We ran r²SCAN on LaZr$_2$Si in Cmcm (remark: doubtful: the cell is unstable against strain in DFT) and found that its G$_H$ is 12.72 GPa, its Hill-averaged Young's modulus is 35.76 GPa, its Poisson's ratio ν$_H$ in the Hill approximation is 0.406, its aggregate compressional wave velocity V$_P$ is 3.702 km/s, its polycrystalline transverse sound velocity is 1.476 km/s and its θ$_D$^el is 170.6 K.
We ran r²SCAN on Be$_4$FeSi in F$\bar{4}$3m and found that its E$_f$ is -0.16 eV/atom.
When Ag2PbSSe2 in Cmc21 is calculated with PET-OMAD-S (machine-learned potential), the E$_f$ is -0.08 eV/atom.
We ran r²SCAN on AuAgPd$_2$In$_2$ in P3m1 ((0001) biaxial strain, ε = +1%) and found that its atomic volume is 17.7 Å3/atom.
We ran r²SCAN on Ta2Mn3Co in R-3m and found that its atomic volume is 12.7 Å3/atom.
When BaAl$_2$HfO$_6$ in R$\bar{3}$ is calculated with r²SCAN, the C33 is 190.5 GPa, the C44 is 24.57 GPa, the Poisson's ratio ν$_H$ in the Hill approximation is 0.293, the aggregate compressional wave velocity V$_P$ is 5.967 km/s, the polycrystalline transverse sound velocity is 3.226 km/s and the θ$_D$^el is 441.9 K.
We ran GGA-PBEsol on BaCa$_2$Zn$_{11}$ in Immm (shear strain of +2.25% between the [001] and [100] directions) and found that its electronic density of states near the Fermi level (within about 0.4 eV) is 0.359 states/eV per atom, its elastic strain energy is 0.684 meV atom⁻¹ and its shear stress σ$_s$ is 0.515 GPa.
We ran r²SCAN on Ga$_3$Al$_2$P$_4$Sb in R3m and found that its absorption edge at α = 10 μm⁻¹ is 2.613 eV, its R(589 nm) is 32.00 %, its index of refraction n for 589 nm light is 3.602, its absorption index k at 589 nm is 0.092, its index of refraction n for 193 nm light is 1.486 and its absorption index k at 193 nm is 2.777.
When CrPt$_{12}$Sn$_3$ in P4/mmm is calculated with SevenNet-l3i5 (machine-learned potential), the bulk modulus K is 205 GPa.
When TiTaCr$_2$N$_4$ in Pmm2 (pressure: 4.5 GPa) is calculated with mBEEF (remark: doubtful), the calculated bandgap energy is 0.00 eV.
We ran r²SCAN on CsLi$_3$S$_2$ in P$\bar{4}$m2 and found that its m$_e$* is 0.43 mₑ.
When Sr$_2$ScAuO$_6$ in Fm$\bar{3}$m is calculated with GGA-PBEsol, the atomic volume is 12.8 Å3/atom.
Experiment gives Bi2S3 (Pnma) a band gap of 1.3 eV (direct). We ran PBE0 on Bi$_2$S$_3$ (bismuth sulfide) in P2$_1$/c and found that its calculated bandgap energy is 1.82 eV.
We ran r²SCAN on In$_4$NP$_2$Sb in P3m1 (ordered, space group P3m1, 30% unlike pairs) and found that its ρ is 5.432 g/cm3, its mean nearest-neighbor separation is 2.443 angstrom, its unit-cell parameter a is 4.107 angstrom and its c is 27.50 angstrom.
We ran LC-ωPBE on HgSnSeTe in P6$_3$mc and found that its calculated bandgap energy is 4.00 eV.
When RbBaTeF in P4/nmm is calculated with GGA-PBEsol, the E$_f$ is -2.14 eV/atom.